First-principles data

Formula; Space group; System; Functional; Remark; Result
Zr5InPb3; P63/mcm; r2SCAN structure; r²SCAN; -; mean Fermi velocity 3.42 ×10⁵ m/s
amorphous-phase InGaZnO₄; -; "O atom (bonded to 2 Ga and 1 Zn; 2.81 Å from the defect) at interstitial H (charge -1; as a hydroxyl; nearest metals Zn at 2.5 Å, Ga at 2.7 Å, Zn at 2.7 Å, In at 2.8 Å and Zn at 2.8 Å)"; r²SCAN; "not checked against measurements; a learned potential made the glass; metals trap two of the electrons, and in HSE06 such forms are almost never as stable as charge +1; includes a lasting rearrangement of the glass; without the cell's charged background, about 0.2 eV higher per unit of positive charge; with the core hole its sign may differ"; "initial-state O 1s binding-energy shift (relative to its element's mean in the defect-free film) 0.69 eV; initial-state O 1s binding-energy shift (relative to the same atom without the defect) 0.23 eV"